Relaxed structures from a DFT study of the reaction O-H* + Al(iBu)3 → O-Al(iBu)2* + isobutane (first ligand exchange) on hydroxylated α-Al2O3(0001), with 15.3 bridging OH per nm²

They can include metastable forms, forms that only their symmetry keeps from distorting, and reference structures, such as a clean host or a free molecule. Many lattices were held, and may come from another functional. Learned potentials proposed many of the starting structures, and made any amorphous part.

A slab (50 Al, 8 C, 38 H and 84 O atoms), relaxed in r2SCAN+rVV10 with the first 35 atoms held:
180
Lattice="12.5758 0 0 -6.2879 10.891 0 0 0 25" pbc="T T F"
Al 0.001 0 6
Al 8.085 1.556 6
Al 3.594 3.112 6
Al -0.897 4.668 6
Al 7.187 6.224 6
Al 2.696 7.78 6
Al -1.796 9.335 6
O 11.002 0.59 6.137
O 1.299 1.069 6.137
O 3.871 1.453 6.137
O 6.511 2.146 6.137
O 9.383 2.625 6.137
O -0.621 3.009 6.137
O 2.019 3.702 6.137
O 4.892 4.181 6.137
O 7.464 4.565 6.137
O -2.472 5.258 6.137
O 0.401 5.737 6.137
O 2.972 6.121 6.137
O 5.612 6.814 6.137
O -4.091 7.293 6.137
O -1.519 7.677 6.137
O 1.121 8.369 6.137
O 3.994 8.848 6.137
O 6.565 9.233 6.137
O -3.37 9.925 6.137
O -0.498 10.404 6.137
O 2.074 10.788 6.137
Al 5.39 1.038 7.002
Al 0.899 2.594 7.002
Al 8.984 4.149 7.002
Al 4.492 5.705 7.002
Al 0.001 7.261 7.002
Al -4.49 8.817 7.002
Al 3.594 10.373 7.002
Al 2.696 0.521 7.28
Al 10.779 2.074 7.277
Al 6.287 3.63 7.28
Al 1.799 5.185 7.279
Al -2.695 6.742 7.277
Al 5.391 8.3 7.279
Al 0.899 9.857 7.278
O 4.282 0.066 8.283
O 6.788 0.558 8.28
O 9.598 0.933 8.276
O -0.214 1.622 8.277
O 2.297 2.113 8.276
O 5.108 2.487 8.281
O 7.867 3.178 8.279
O 10.376 3.671 8.27
O 0.615 4.048 8.278
O 3.376 4.732 8.285
O 5.886 5.224 8.273
O 8.697 5.6 8.272
O -1.112 6.291 8.28
O 1.397 6.785 8.28
O 4.203 7.151 8.278
O 6.973 7.85 8.271
O -3.087 8.339 8.275
O -0.278 8.711 8.285
O 2.474 9.403 8.279
O 4.992 9.898 8.272
O -4.769 10.269 8.276
Al -0.903 4.662 9.14
Al 7.181 6.225 9.139
Al 2.696 7.782 9.145
Al -1.792 9.336 9.149
Al 0.005 0 9.154
Al 8.085 1.556 9.153
Al 3.597 3.1 9.167
Al 5.389 1.039 9.618
Al 0.89 2.585 9.604
Al 8.97 4.149 9.604
Al 4.485 5.703 9.61
Al 0.003 7.264 9.604
Al -4.486 8.827 9.602
Al 3.598 10.382 9.604
O -0.635 3.239 10.441
O -2.293 5.152 10.449
O 5.806 6.71 10.438
O 8.305 7.189 10.441
O 3.816 8.744 10.433
O 6.574 9.468 10.448
O 8.366 0.125 10.458
O 11.191 0.483 10.461
O 1.115 0.966 10.465
O 3.878 1.68 10.472
O 6.693 2.035 10.473
O 9.192 2.523 10.462
O 2.204 3.573 10.455
O 4.69 4.081 10.475
O 7.455 4.792 10.456
O 0.215 5.65 10.475
O 2.945 6.332 10.473
O -1.511 7.898 10.471
O 1.311 8.237 10.499
O -3.171 9.817 10.46
O -0.664 10.288 10.478
Al 1.787 5.128 11.344
Al 2.708 0.528 11.392
Al 10.778 2.076 11.383
Al 6.277 3.64 11.397
Al -2.715 6.742 11.37
Al 5.422 8.316 11.378
Al 0.936 9.85 11.381
Al 12.559 0.024 11.732
Al 8.058 1.587 11.724
Al -0.949 4.696 11.701
Al 7.179 6.256 11.698
Al 2.769 7.795 11.702
Al -1.803 9.353 11.711
Al 3.564 3.185 11.772
O 0.578 4.246 12.517
O 8.7 5.762 12.547
O 4.293 7.364 12.54
O 6.953 0.418 12.614
O 9.599 1.11 12.565
O -0.426 1.554 12.618
O 2.453 1.995 12.612
H 0.33 2.167 12.64
O 5.109 2.683 12.583
O 7.64 3.108 12.625
O 10.516 3.563 12.596
O 3.084 4.676 12.646
O 6.006 5.164 12.556
O -1.37 6.209 12.623
H 4.587 6.436 12.573
H -0.736 6.938 12.626
O 6.806 7.784 12.584
O -2.947 8.233 12.583
H 7.561 8.395 12.61
O -0.254 8.825 12.617
O 2.305 9.307 12.6
O 5.128 9.782 12.571
O -4.756 10.443 12.557
O -2.195 10.865 12.63
H 4.831 0.608 12.652
H 8.389 3.729 12.661
H 3.062 9.919 12.654
O 1.732 6.712 12.841
H 0.974 7.263 13.095
H 7.373 0.159 13.44
H -1.667 3.292 13.43
H 5.376 9.411 13.423
H 9.779 1.359 13.472
H 2.818 1.713 13.455
H 5.307 2.912 13.493
H 0.709 4.418 13.458
H 6.228 4.962 13.468
H 8.871 5.992 13.46
H -2.642 7.975 13.456
H -0.185 9.241 13.483
H -4.6 10.657 13.477
Al 2.671 5.602 14.087
H 5.064 6.426 14.72
H 0.241 4.661 15.023
H 4.178 3.427 15.233
H -0.502 7.096 15.154
H 1.108 7.856 15.174
H 5.872 3.975 15.301
C 4.146 6.199 15.278
C 1.233 4.996 15.377
H 3.859 7.169 15.716
C 0.357 7.346 15.791
C 4.943 3.872 15.882
H 1.633 4.114 15.903
C 4.493 5.23 16.42
C 0.923 6.078 16.434
H 0.02 8.062 16.548
H 5.153 3.159 16.685
H 6.489 5.987 16.785
H 1.859 6.357 16.937
H 3.593 5.049 17.026
H -1.005 5.299 17.044
C 5.566 5.799 17.348
C -0.041 5.559 17.499
H 5.245 6.752 17.777
H 0.352 4.656 17.975
H 5.806 5.117 18.171
H -0.23 6.304 18.28

A slab (50 Al, 8 C, 38 H and 84 O atoms), relaxed in r2SCAN+rVV10 with the first 35 atoms held:
180
Lattice="12.5758 0 0 -6.2879 10.891 0 0 0 25" pbc="T T F"
Al 0.001 0 6
Al 8.085 1.556 6
Al 3.594 3.112 6
Al -0.897 4.668 6
Al 7.187 6.224 6
Al 2.696 7.78 6
Al -1.796 9.335 6
O 11.002 0.59 6.137
O 1.299 1.069 6.137
O 3.871 1.453 6.137
O 6.511 2.146 6.137
O 9.383 2.625 6.137
O -0.621 3.009 6.137
O 2.019 3.702 6.137
O 4.892 4.181 6.137
O 7.464 4.565 6.137
O -2.472 5.258 6.137
O 0.401 5.737 6.137
O 2.972 6.121 6.137
O 5.612 6.814 6.137
O -4.091 7.293 6.137
O -1.519 7.677 6.137
O 1.121 8.369 6.137
O 3.994 8.848 6.137
O 6.565 9.233 6.137
O -3.37 9.925 6.137
O -0.498 10.404 6.137
O 2.074 10.789 6.137
Al 5.391 1.038 7.002
Al 0.899 2.594 7.002
Al 8.984 4.149 7.002
Al 4.492 5.705 7.002
Al 0.001 7.261 7.002
Al -4.49 8.817 7.002
Al 3.594 10.373 7.002
Al 2.695 0.517 7.277
Al 10.78 2.076 7.28
Al 6.291 3.631 7.279
Al 1.794 5.187 7.278
Al -2.694 6.742 7.279
Al 5.391 8.299 7.28
Al 0.899 9.855 7.276
O 4.277 0.068 8.276
O 6.789 0.561 8.277
O 9.6 0.932 8.278
O -0.215 1.623 8.278
O 2.296 2.118 8.277
O 5.111 2.492 8.277
O 7.87 3.178 8.28
O 10.381 3.668 8.278
O 0.615 4.043 8.283
O 3.38 4.733 8.279
O 5.887 5.224 8.283
O 8.699 5.597 8.278
O -1.117 6.291 8.275
O 1.399 6.781 8.273
O 4.208 7.154 8.279
O 6.969 7.843 8.28
O -3.095 8.338 8.274
O -0.285 8.713 8.271
O 2.483 9.404 8.273
O 4.992 9.894 8.276
O -4.774 10.266 8.274
Al 3.597 3.111 9.133
Al 2.693 7.782 9.142
Al -1.798 9.335 9.147
Al -6.285 10.89 9.149
Al 8.091 1.555 9.152
Al -0.908 4.668 9.165
Al 7.19 6.219 9.155
Al 5.397 1.035 9.603
Al 0.895 2.597 9.609
Al 8.985 4.148 9.614
Al 4.492 5.708 9.609
Al -0.008 7.273 9.598
Al -4.495 8.81 9.607
Al 3.595 10.373 9.608
O 1.111 0.959 10.45
O 3.871 1.678 10.439
O 0.193 5.632 10.437
O 1.314 8.273 10.432
O 8.362 0.122 10.459
O 11.188 0.476 10.464
O 6.698 2.035 10.465
O 9.2 2.517 10.467
O -0.612 3.231 10.473
O 2.216 3.61 10.473
O 4.697 4.084 10.491
O 7.459 4.785 10.466
O -2.284 5.13 10.472
O 2.973 6.327 10.464
O 5.798 6.696 10.471
O 8.298 7.18 10.462
O -1.522 7.904 10.455
O 3.815 8.736 10.46
O 6.564 9.453 10.46
O -3.187 9.811 10.453
O -0.686 10.299 10.458
Al 1.734 5.208 11.332
Al 2.692 0.508 11.363
Al 10.785 2.076 11.391
Al 6.301 3.627 11.396
Al -2.689 6.725 11.38
Al 5.4 8.29 11.393
Al 0.9 9.85 11.379
Al 12.554 0.014 11.717
Al 8.069 1.572 11.72
Al 3.597 3.104 11.68
Al 7.166 6.237 11.728
Al 2.692 7.81 11.701
Al -1.823 9.35 11.714
Al -0.869 4.672 11.772
O 2.434 2.008 12.534
O 1.532 6.697 12.482
O 6.94 0.441 12.602
H 4.816 0.601 12.636
O 9.609 1.098 12.567
O -0.42 1.536 12.62
H 0.332 2.153 12.636
O 5.117 2.648 12.556
O 7.667 3.093 12.628
O -2.021 3.549 12.627
O 0.667 4.298 12.65
O 6.035 5.102 12.621
O 8.707 5.757 12.566
O -1.326 6.221 12.601
H -0.58 6.846 12.604
O 4.213 7.303 12.572
O 6.768 7.761 12.625
O -2.949 8.219 12.597
H 7.529 8.369 12.646
O -0.28 8.885 12.564
O 2.274 9.318 12.616
O 5.143 9.769 12.605
H 3.02 9.944 12.649
O -4.764 10.441 12.556
O -2.229 10.88 12.606
H 8.42 3.71 12.656
O 3.156 4.58 12.776
H 3.875 5.246 12.85
H 7.326 0.159 13.436
H 2.737 1.728 13.403
H 6.44 4.816 13.446
H 1.592 6.566 13.436
H -2.564 7.939 13.432
H 5.532 9.497 13.441
H 9.774 1.356 13.475
H 5.287 2.847 13.478
H -1.626 3.255 13.454
H 8.893 5.999 13.474
H 4.347 7.595 13.475
H -0.127 9.162 13.469
H -4.58 10.668 13.469
Al 1.748 4.314 14.043
H 0.033 7.108 14.654
H 3.744 1.718 14.794
H 1.239 1.907 14.935
H -0.846 4.878 15.15
H 2.488 6.707 15.06
C 1.873 2.742 15.273
C 1.735 5.927 15.275
H 4.329 4.083 15.352
C 0.39 6.617 15.571
C 3.262 2.196 15.664
C -0.675 5.595 15.961
C 4.201 3.312 16.123
H 1.399 3.084 16.208
H 2.09 5.493 16.224
H -1.635 6.078 16.176
H 2.537 0.284 16.403
H 5.191 2.923 16.384
H 1.259 8.45 16.352
C 0.521 7.696 16.644
C 3.171 1.111 16.736
H -0.432 8.206 16.829
H -0.37 5.039 16.855
H 4.156 0.702 16.987
H 3.797 3.812 17.01
H 0.854 7.257 17.591
H 2.73 1.519 17.652

A slab (50 Al, 8 C, 38 H and 84 O atoms), relaxed in r2SCAN+rVV10 with the first 35 atoms held:
180
Lattice="12.5758 0 0 -6.2879 10.891 0 0 0 25" pbc="T T F"
Al 0.001 0 6
Al 8.085 1.556 6
Al 3.594 3.112 6
Al -0.897 4.668 6
Al 7.187 6.224 6
Al 2.696 7.78 6
Al -1.796 9.335 6
O 11.002 0.59 6.137
O 1.299 1.069 6.137
O 3.871 1.453 6.137
O 6.511 2.146 6.137
O 9.383 2.625 6.137
O -0.621 3.009 6.137
O 2.019 3.702 6.137
O 4.892 4.181 6.137
O 7.464 4.565 6.137
O -2.472 5.258 6.137
O 0.401 5.737 6.137
O 2.972 6.121 6.137
O 5.612 6.814 6.137
O -4.091 7.293 6.137
O -1.519 7.677 6.137
O 1.121 8.369 6.137
O 3.994 8.848 6.137
O 6.565 9.233 6.137
O -3.37 9.925 6.137
O -0.498 10.404 6.137
O 2.074 10.788 6.137
Al 5.39 1.038 7.002
Al 0.899 2.594 7.002
Al 8.984 4.149 7.002
Al 4.492 5.705 7.002
Al 0.001 7.261 7.002
Al -4.49 8.817 7.002
Al 3.594 10.373 7.002
Al 2.695 0.517 7.277
Al 10.778 2.073 7.28
Al 6.291 3.63 7.276
Al 1.797 5.192 7.278
Al -2.693 6.743 7.278
Al 5.388 8.299 7.279
Al 0.9 9.853 7.281
O 4.274 0.067 8.281
O 6.786 0.56 8.277
O 9.598 0.934 8.277
O -0.216 1.626 8.284
O 2.294 2.116 8.278
O 5.105 2.485 8.275
O 7.87 3.177 8.282
O 10.386 3.665 8.281
O 0.612 4.042 8.28
O 3.376 4.733 8.273
O 5.892 5.226 8.273
O 8.702 5.595 8.277
O -1.111 6.289 8.28
O 1.4 6.782 8.281
O 4.213 7.156 8.273
O 6.972 7.846 8.276
O -3.094 8.339 8.271
O -0.282 8.712 8.274
O 2.48 9.404 8.28
O 4.99 9.896 8.275
O -4.776 10.27 8.276
Al 3.595 3.115 9.13
Al -0.898 4.669 9.148
Al 7.191 6.223 9.145
Al -1.794 9.33 9.15
Al 8.087 1.551 9.156
Al 2.702 7.789 9.174
Al 6.283 10.889 9.15
Al 5.388 1.032 9.606
Al 0.892 2.59 9.603
Al 8.98 4.144 9.609
Al 4.504 5.713 9.592
Al 0.007 7.267 9.611
Al -4.496 8.817 9.602
Al 3.586 10.37 9.618
O 4.707 4.065 10.438
O 2.996 6.354 10.432
O 8.305 7.183 10.448
O -1.525 7.902 10.445
O 8.356 0.13 10.461
O 11.184 0.484 10.463
O 1.104 0.963 10.468
O 3.848 1.674 10.459
O 6.689 2.035 10.463
O 9.197 2.522 10.474
O -0.598 3.231 10.504
O 2.177 3.598 10.474
O 7.458 4.789 10.464
O -2.281 5.134 10.453
O 0.225 5.616 10.471
O 5.804 6.699 10.46
O 1.311 8.252 10.464
O 3.801 8.743 10.469
O 6.559 9.456 10.451
O -3.189 9.809 10.457
O -0.69 10.298 10.463
Al 1.847 5.26 11.333
Al 2.679 0.5 11.37
Al 10.78 2.069 11.405
Al 6.282 3.627 11.372
Al -2.692 6.74 11.365
Al 5.383 8.304 11.39
Al 0.906 9.846 11.389
Al 8.055 1.579 11.731
Al 3.571 3.102 11.675
Al -0.908 4.684 11.715
Al 7.177 6.252 11.706
Al -1.819 9.363 11.721
Al 6.248 10.877 11.72
Al 2.672 7.772 11.794
O 3.186 4.621 12.534
O -0.28 8.874 12.543
O -4.767 10.443 12.546
O 4.042 0.009 12.61
O 6.92 0.449 12.598
H 4.809 0.608 12.644
O 9.6 1.122 12.573
O -0.43 1.5 12.648
O 2.363 2.054 12.607
O 5.095 2.661 12.552
O 7.637 3.117 12.617
O -2.013 3.56 12.617
H 8.388 3.736 12.644
H 3.993 5.147 12.587
O 5.997 5.151 12.608
O 8.707 5.76 12.555
O -1.315 6.224 12.555
O 1.627 6.609 12.629
H -0.606 6.894 12.565
O 4.25 7.442 12.607
O 6.782 7.769 12.599
O -2.944 8.223 12.596
H 7.538 8.379 12.63
O 2.262 9.332 12.612
O 5.113 9.786 12.575
H 3.034 9.923 12.649
H 0.429 1.943 12.66
O 0.614 4.384 12.819
H 1.038 3.522 12.966
H 4.637 6.703 13.076
H 6.376 4.85 13.441
H -2.573 7.956 13.444
H 5.33 9.432 13.44
H 7.255 0.158 13.451
H 9.769 1.329 13.493
H 2.724 1.774 13.456
H 5.247 2.874 13.474
H -1.655 3.306 13.472
H 8.879 6.021 13.461
H -0.078 8.991 13.474
H -4.574 10.567 13.475
Al 1.257 5.708 14.105
H -0.876 7.072 14.713
H 2.767 3.713 14.766
H 1.265 8.595 14.772
C 0.061 6.848 15.239
C 2.399 4.595 15.313
H -1.035 9.44 15.359
H 0.774 2.407 15.605
H 3.316 5.147 15.582
C 0.735 8.176 15.645
H -0.257 3.847 15.676
C -0.281 9.216 16.126
C 0.483 3.26 16.235
H -0.251 6.336 16.163
H 2.559 7.246 16.399
H 0.199 10.161 16.407
C 1.709 4.1 16.59
C 1.796 7.96 16.722
H 3.018 2.41 16.948
H -0.819 8.84 17.003
H 2.299 8.897 16.983
H -0.015 2.859 17.124
H 1.363 4.969 17.167
C 2.655 3.297 17.481
H 1.336 7.561 17.633
H 3.529 3.893 17.76
H 2.167 2.957 18.402

A slab (50 Al, 12 C, 48 H and 84 O atoms), relaxed in r2SCAN+rVV10 with the first 35 atoms held:
194
Lattice="12.5758 0 0 -6.2879 10.891 0 0 0 25" pbc="T T F"
Al 0.001 0 6
Al 8.085 1.556 6
Al 3.594 3.112 6
Al -0.897 4.668 6
Al 7.187 6.224 6
Al 2.696 7.78 6
Al -1.796 9.335 6
O 11.002 0.59 6.137
O 1.299 1.069 6.137
O 3.871 1.453 6.137
O 6.511 2.146 6.137
O 9.383 2.625 6.137
O -0.621 3.009 6.137
O 2.019 3.702 6.137
O 4.892 4.181 6.137
O 7.464 4.565 6.137
O -2.472 5.258 6.137
O 0.401 5.737 6.137
O 2.972 6.121 6.137
O 5.612 6.814 6.137
O -4.091 7.293 6.137
O -1.519 7.677 6.137
O 1.121 8.369 6.137
O 3.994 8.848 6.137
O 6.565 9.233 6.137
O -3.37 9.925 6.137
O -0.498 10.404 6.137
O 2.074 10.789 6.137
Al 5.391 1.038 7.002
Al 0.899 2.594 7.002
Al 8.984 4.149 7.002
Al 4.492 5.705 7.002
Al 0.001 7.261 7.002
Al -4.491 8.817 7.002
Al 3.594 10.373 7.002
Al 2.696 0.52 7.278
Al 10.78 2.075 7.278
Al 6.289 3.631 7.278
Al 1.797 5.186 7.279
Al -2.695 6.741 7.278
Al 5.391 8.299 7.279
Al 0.899 9.856 7.278
O 4.279 0.065 8.28
O 6.788 0.558 8.278
O 9.599 0.932 8.275
O -0.213 1.624 8.279
O 2.298 2.115 8.273
O 5.108 2.486 8.276
O 7.868 3.178 8.277
O 10.38 3.67 8.272
O 0.616 4.049 8.279
O 3.375 4.737 8.283
O 5.887 5.226 8.272
O 8.699 5.6 8.273
O -1.11 6.29 8.28
O 1.398 6.785 8.28
O 4.203 7.152 8.28
O 6.971 7.848 8.274
O -3.091 8.337 8.275
O -0.28 8.71 8.283
O 2.475 9.402 8.28
O 4.993 9.897 8.274
O -4.771 10.268 8.276
Al 3.598 3.106 9.149
Al -0.903 4.663 9.148
Al 7.184 6.222 9.145
Al 2.695 7.783 9.146
Al -1.798 9.333 9.147
Al 0.006 0.001 9.153
Al 8.088 1.557 9.151
Al 5.391 1.035 9.61
Al 0.895 2.59 9.606
Al 8.977 4.149 9.607
Al 4.487 5.705 9.609
Al -0.004 7.264 9.604
Al -4.493 8.821 9.604
Al 3.601 10.382 9.605
O -2.285 5.151 10.448
O 5.797 6.706 10.449
O 8.292 7.186 10.449
O 3.817 8.743 10.443
O 8.366 0.125 10.454
O 11.193 0.485 10.462
O 1.119 0.965 10.462
O 3.874 1.675 10.462
O 6.696 2.03 10.465
O 9.195 2.518 10.458
O -0.619 3.244 10.454
O 2.208 3.582 10.453
O 4.705 4.072 10.456
O 7.457 4.788 10.452
O 0.221 5.657 10.485
O 2.948 6.347 10.481
O -1.523 7.893 10.467
O 1.307 8.245 10.493
O 6.57 9.465 10.455
O -3.178 9.813 10.457
O -0.673 10.287 10.468
Al 2.705 0.518 11.393
Al 10.783 2.082 11.39
Al 6.29 3.627 11.389
Al 1.8 5.155 11.363
Al -2.727 6.73 11.374
Al 5.413 8.309 11.386
Al 0.922 9.863 11.373
Al -0.014 0.03 11.725
Al 8.065 1.579 11.723
Al 3.579 3.138 11.721
Al -0.919 4.696 11.719
Al 7.148 6.241 11.712
Al 2.737 7.815 11.707
Al -1.811 9.343 11.706
O 0.632 4.285 12.546
O 8.679 5.76 12.55
O 4.251 7.33 12.516
O 6.932 0.428 12.593
O 9.606 1.104 12.563
O -0.421 1.554 12.618
O 2.451 2.01 12.602
O 5.11 2.663 12.57
O 7.653 3.096 12.621
O -2.059 3.567 12.568
H 8.401 3.719 12.648
O 3.166 4.693 12.581
O 6.016 5.112 12.573
H 3.928 5.302 12.596
O -1.4 6.189 12.633
O 6.778 7.773 12.604
O -2.953 8.228 12.585
H 7.54 8.378 12.631
O -0.252 8.817 12.583
O 2.293 9.334 12.592
O 5.143 9.788 12.591
H 3.036 9.962 12.644
O -4.759 10.446 12.562
O -2.202 10.86 12.616
H 4.831 0.595 12.651
H 0.332 2.169 12.652
H -0.786 6.926 12.714
O 1.632 6.773 12.85
H 0.852 7.37 12.82
H 5.471 9.496 13.447
H 7.28 0.175 13.454
H 9.789 1.346 13.472
H 2.802 1.757 13.461
H 5.289 2.901 13.482
H -1.749 3.361 13.455
H 0.853 4.44 13.475
H 6.32 4.867 13.451
H 8.87 5.976 13.463
H 4.32 7.462 13.466
H -2.664 7.986 13.469
H -0.151 9.167 13.476
H -4.592 10.671 13.479
H 5.547 6.726 14.52
H 1.815 3.738 14.777
Al 1.897 6.481 14.774
H -0.719 3.126 14.938
H -1.079 4.878 14.926
H -0.5 7.391 14.899
H -1.506 9.645 14.943
H 1.04 9.587 14.873
H 4.472 4.525 14.96
H 3.739 8.236 15.317
C 1.624 4.587 15.453
C 5.074 6.547 15.494
C 3.653 7.151 15.507
C 0.396 7.613 15.506
C -0.849 4.02 15.567
H 6.104 4.637 15.681
C 5.081 5.036 15.712
C 0.493 9.136 15.722
C -0.884 9.8 15.832
H -0.805 10.884 15.984
H 2.517 4.566 16.096
H -1.707 3.838 16.223
C 0.435 4.234 16.361
H 6.021 8.307 16.36
H 0.904 2.128 16.548
H 6.995 6.834 16.503
H 0.142 7.172 16.484
C 5.971 7.227 16.53
H 3.325 7.121 16.565
H 4.672 4.779 16.697
H -1.427 9.38 16.687
H 2.316 9.068 16.921
C 1.303 9.472 16.973
H 0.264 5.07 17.054
H 1.373 10.553 17.124
C 0.726 2.991 17.202
H 5.578 7.07 17.541
H 1.619 3.128 17.818
H -0.109 2.74 17.866
H 0.816 9.044 17.856

A slab (50 Al, 12 C, 48 H and 84 O atoms), relaxed in r2SCAN+rVV10 with the first 35 atoms held:
194
Lattice="12.5758 0 0 -6.2879 10.891 0 0 0 25" pbc="T T F"
Al 0.001 0 6
Al 8.085 1.556 6
Al 3.594 3.112 6
Al -0.897 4.668 6
Al 7.187 6.224 6
Al 2.696 7.78 6
Al -1.796 9.335 6
O 11.002 0.59 6.137
O 1.299 1.069 6.137
O 3.871 1.453 6.137
O 6.511 2.146 6.137
O 9.383 2.625 6.137
O -0.621 3.009 6.137
O 2.019 3.702 6.137
O 4.892 4.181 6.137
O 7.464 4.565 6.137
O -2.472 5.258 6.137
O 0.401 5.737 6.137
O 2.972 6.121 6.137
O 5.612 6.814 6.137
O -4.091 7.293 6.137
O -1.519 7.677 6.137
O 1.121 8.369 6.137
O 3.994 8.848 6.137
O 6.565 9.233 6.137
O -3.37 9.925 6.137
O -0.498 10.404 6.137
O 2.074 10.789 6.137
Al 5.391 1.038 7.002
Al 0.899 2.594 7.002
Al 8.984 4.149 7.002
Al 4.492 5.705 7.002
Al 0.001 7.261 7.002
Al -4.491 8.817 7.002
Al 3.594 10.373 7.002
Al 2.695 0.519 7.281
Al 10.78 2.073 7.278
Al 6.29 3.63 7.278
Al 1.798 5.189 7.278
Al -2.695 6.743 7.275
Al 5.389 8.299 7.28
Al 0.9 9.854 7.278
O 4.276 0.069 8.28
O 6.787 0.557 8.274
O 9.6 0.93 8.275
O -0.212 1.622 8.276
O 2.297 2.121 8.287
O 5.109 2.49 8.282
O 7.87 3.176 8.278
O 10.377 3.669 8.269
O 0.621 4.045 8.282
O 3.381 4.73 8.283
O 5.889 5.222 8.279
O 8.698 5.598 8.274
O -1.118 6.291 8.269
O 1.399 6.783 8.276
O 4.208 7.151 8.278
O 6.971 7.846 8.276
O -3.094 8.34 8.274
O -0.284 8.712 8.277
O 2.477 9.4 8.277
O 4.992 9.893 8.274
O -4.773 10.27 8.277
Al 0.001 0.001 9.15
Al 8.09 1.549 9.149
Al -0.907 4.665 9.136
Al 7.189 6.223 9.147
Al 3.602 3.11 9.154
Al 2.698 7.782 9.161
Al -1.799 9.336 9.151
Al 5.393 1.032 9.608
Al 0.899 2.598 9.612
Al 8.977 4.144 9.605
Al 4.495 5.705 9.604
Al -0.012 7.273 9.594
Al -4.492 8.819 9.607
Al 3.593 10.365 9.609
O -0.635 3.229 10.437
O 0.187 5.638 10.431
O 8.362 0.113 10.457
O 11.191 0.475 10.46
O 1.118 0.971 10.468
O 3.869 1.679 10.462
O 6.704 2.029 10.455
O 9.197 2.513 10.46
O 2.225 3.612 10.496
O 4.704 4.08 10.493
O 7.463 4.786 10.46
O -2.295 5.142 10.455
O 2.97 6.32 10.458
O 5.805 6.699 10.453
O 8.302 7.185 10.457
O -1.527 7.901 10.452
O 1.305 8.233 10.472
O 3.8 8.734 10.452
O 6.567 9.462 10.456
O -3.184 9.813 10.464
O -0.68 10.291 10.46
Al 1.734 5.224 11.315
Al 2.7 0.512 11.39
Al 10.781 2.067 11.382
Al 6.311 3.617 11.378
Al -2.691 6.739 11.381
Al 5.387 8.304 11.371
Al 0.913 9.837 11.386
Al 12.557 0.02 11.722
Al 8.07 1.562 11.718
Al 3.591 3.111 11.732
Al -0.931 4.675 11.7
Al 7.17 6.25 11.711
Al -1.807 9.347 11.718
Al 2.652 7.742 11.759
O 5.145 2.629 12.545
O 0.636 4.185 12.476
O 4.252 7.333 12.518
O -0.263 8.855 12.55
O 6.935 0.432 12.584
H 4.838 0.591 12.624
O 9.61 1.093 12.557
O -0.422 1.545 12.617
O 2.461 2.008 12.621
H 0.326 2.168 12.625
O 7.666 3.09 12.621
O -2.048 3.553 12.593
O 6.035 5.109 12.596
O 8.705 5.767 12.562
O -1.31 6.203 12.599
H -0.553 6.815 12.633
O 6.772 7.771 12.609
O -2.935 8.218 12.604
H 7.53 8.382 12.638
O 2.27 9.292 12.621
O 5.141 9.782 12.6
H 3.039 9.889 12.65
O -4.762 10.442 12.564
O -2.21 10.872 12.618
H 8.427 3.699 12.651
H 4.237 5.118 12.656
O 1.674 6.529 12.683
O 3.378 4.64 12.805
H -1.684 3.296 13.445
H 0.754 4.303 13.433
H 6.393 4.834 13.446
H 4.384 7.561 13.439
H -2.553 7.937 13.44
H 5.513 9.484 13.436
H 7.261 0.174 13.45
H 9.79 1.314 13.472
H 2.828 1.724 13.464
H 5.359 2.78 13.467
H 8.871 6.017 13.472
H -0.067 9.054 13.467
H -4.597 10.68 13.477
Al 2.454 5.693 14.051
H 5.56 6.772 14.679
H 1.222 3.362 14.84
H -0.839 5.563 14.942
H 1.23 9.784 14.924
H 5.313 0.133 14.976
H 3.334 7.904 15.085
H 4.897 4.438 15.228
C 1.589 4.318 15.254
C 3.485 6.837 15.328
H -0.944 8.516 15.286
H -1.179 3.916 15.499
H 6.621 1.139 15.627
C 4.982 6.588 15.597
H 2.538 4.019 15.737
C 6.044 0.221 15.787
C -0.799 4.9 15.811
C 0.663 9.885 15.865
C 5.24 5.138 16.001
H 0.472 7.721 15.99
C -0.159 8.612 16.047
H 6.304 4.951 16.186
H 2.967 6.715 16.296
C 0.617 4.747 16.361
H 5.367 8.581 16.38
H -1.488 5.283 16.571
H 5.491 0.339 16.726
C 5.527 7.536 16.665
H 8.6 0.025 16.842
H 0.933 5.726 16.752
H 6.6 7.392 16.834
H 4.696 4.891 16.921
H -0.657 8.612 17.023
H 2.345 9.157 17.036
C 1.687 10.029 16.985
H 0.323 2.769 17.194
C 0.62 3.768 17.535
H 5.01 7.376 17.619
H 1.618 3.684 17.976
H 1.182 10.129 17.952
H -0.076 4.074 18.324
